Calculated properties

With r2SCAN+rVV10//rev-vdW-DF2, we obtain for the reaction MoH2(EtCp)2* → MoH(EtCp)2* + H* on Mo(110) precovered with 9.1 O per nm² (slab cell with a surface area of 1.75 nm²) (remark: the same calculation in rev-vdW-DF2 missed its lab check on clean surfaces' barriers; an adsorbate's ring lies on the surface, and has nearly left its metal) an activation energy (E_a) relative to the adsorbed reactant state of 0.26 eV.

With r2SCAN+rVV10//rev-vdW-DF2, we obtain for the reaction Ni(EtCp)2* → Ni(cyclo[C(CHCH3)CHCHCHCH])(EtCp)* + H* on Al/Ni-terminated NiAl(110) precovered with 21.9 Ni per nm² (slab cell with a surface area of 1.64 nm²) (remark: the same calculation in rev-vdW-DF2 missed its lab check on clean surfaces' barriers; may include the slab's own magnetism; the program warned about an electronic state) an activation energy (E_a) relative to the adsorbed reactant state of 0.64 eV and an E_TS − E(gas-phase reactant) of -1.54 eV.

With rev-vdW-DF2, we obtain for the reaction Rh(acac)(cod)* → Rh(cyclo[CCH2CH2CHCHCH2CH2CH])(acac)* + H* on Rh(211) (acac: acetylacetonate, cod: 1,5-cyclooctadiene) (remark: this method missed its lab check) an activation energy (E_a) relative to the adsorbed reactant state of 0.27 eV and an E_TS − E(gas-phase reactant) of -3.24 eV.

With r2SCAN+rVV10//rev-vdW-DF2, we obtain for the decomposition of chemisorbed or physisorbed Hf(NH)Cl2 to surface-bound Hf(NH)Cl and Cl on Hf/N-terminated HfN(100) (remark: the same calculation in rev-vdW-DF2 missed its lab check) an activation energy (E_a) relative to the adsorbed reactant state of 0.58 eV.

With RPBE//rev-vdW-DF2, we obtain for the reaction SiCH3* → CH3* + Si* on Ni/Si-terminated NiSi(010) (axes b < a < c) an activation energy (E_a) relative to the adsorbed reactant state of 1.11 eV.

With optB88-vdW//rev-vdW-DF2, we obtain for Si3H8* → SiH3SiHSiH3* + H* on Br-precovered, Si-terminated tetragonal MoSi2(112) (6.5 Br/nm²) (slab cell with a surface area of 1.24 nm²) (remark: the same calculation in rev-vdW-DF2 missed its lab check on clean surfaces' barriers; the surface itself rearranges; the layer has a lower arrangement that the search missed; the layer rearranges into a higher form than its reference, and a lower one may exist) an activation energy (E_a) relative to the adsorbed reactant state of 1.30 eV.

Calculations on the reaction cyclo[CHCHCHCHCHCHCHCH]* → cyclo[CCHCHCHCHCHCHCH]* + H* on Al/Cu-terminated η2-CuAl(001) (axes b < c < a) with optB88-vdW//rev-vdW-DF2 (remark: the same calculation in rev-vdW-DF2 missed its lab check; a much lower path may exist) yield an activation energy (E_a) relative to the adsorbed reactant state of 1.87 eV and an E_TS − E(gas-phase reactant) of -0.72 eV.

Calculations on scission of surface-bound CH3OH into surface-bound CH3 and OH on Ru(0001) predosed with O to 11.8 atoms/nm² (slab cell with a surface area of 1.02 nm²) with rev-vdW-DF2 (remark: this method missed its lab check on clean surfaces' barriers; the barrier may be too high, as the path starts above the reactants' lowest state) yield an activation energy (E_a) relative to the adsorbed reactant state of 2.24 eV, a transition-state energy relative to the separately adsorbed products of 1.80 eV, an E_TS − E(gas-phase reactant) of 1.51 eV and a difference in gas-referenced transition-state energy between the covered and clean surfaces (covered − clean) of 0.58 eV.

Calculations on the reaction Al(CH3CH(CH2)CH3)Br* → AlBr* + CH3CH(CH2)CH3* on Al-terminated D023-ZrAl3(110) with RPBE//rev-vdW-DF2 yield an activation energy (E_a) relative to the adsorbed reactant state of 0.50 eV.

Calculations on the surface reaction Si2H6* → SiH3SiH2* + H* over Ir(211) in the presence of 1.6 adsorbed acac groups per nm² (1.82 nm² cell, acac: acetylacetonate) with RPBE//rev-vdW-DF2 (remark: it may split as it lands; the layer has a lower arrangement that the search missed; the search may have missed a lower arrangement of the layer; the saddle is mainly another motion than the bond's breaking; a reactant or product has no intact minimum; the reactant is unbound in this method, so this means little) yield an activation energy (E_a) relative to the adsorbed reactant state of 0.18 eV.

Calculations on the reaction Ru(chd)* → Ru(cyclo[CH2CHCHCHCHCH])* + H* on Al/Ru-terminated RuAl(110) (chd: 1,3-cyclohexadiene) with rev-vdW-DF2 (remark: this method missed its lab check; the barrier may be too low, as DFT didn't follow the whole path) yield an activation energy (E_a) relative to the adsorbed reactant state of 0.41 eV.

Calculations on the decomposition of chemisorbed or physisorbed SiF2I2 to surface-bound SiF2I and I on Co/Si-terminated CoSi2(110) with rev-vdW-DF2 (remark: this method missed its lab check) yield an activation energy (E_a) relative to the adsorbed reactant state of 0.13 eV and an E_TS − E(gas-phase reactant) of -0.69 eV.

Calculations on the surface reaction cyclo[C(CH3)(SiCl2)CHCHCHCH](ads) → cyclo[C(CH3)(SiCl)CHCHCHCH](ads) + Cl(ads) on ScSi(010) with Sc/Si termination (cell with c < a < b) with RPBE//rev-vdW-DF2 (remark: the saddle is mainly another motion than the bond's breaking; further bonds break past the saddle; the top lies below the separated reactants or products) yield an activation energy (E_a) relative to the adsorbed reactant state of 0.05 eV.

Calculations on the elementary step C2H4* + * → CH2CH* + H* on Ni2Al3(10-11) with Al termination with rev-vdW-DF2 (remark: this method missed its lab check) yield an activation energy (E_a) relative to the adsorbed reactant state of 1.35 eV and an E_TS − E(gas-phase reactant) of -0.30 eV.

With rev-vdW-DF2, we obtain for the reaction AlH3(N(CH3)3)* → AlH3* + N(CH3)3* on Al-terminated Al3Ti(110) precovered with 6.4 I per nm² (1.4 nm² cell) (remark: this method missed its lab check on clean surfaces' barriers; an adsorbed state may be short-lived; the layer has a lower arrangement that the search missed; only an estimate, as no saddle converged) an activation energy (E_a) relative to the adsorbed reactant state of 0.92 eV.